Computed values

an unsupported ultrathin film of rutile-phase TiO2 (P42/mnm) consisting of 6 cation planes parallel to (101) (2×1 cell, with 2 × (O replaced by 2 F) on each face per 50 Å² cell) was studied in r2SCAN on r2SCAN+rVV10 geometries (remark: not checked against measurements; these methods wrongly put other TiO2 phases below rutile), where its energy relative to the bulk rutile (P42/mnm) phase and free HF and H2O at 0 K equals -22.2 meV per cation.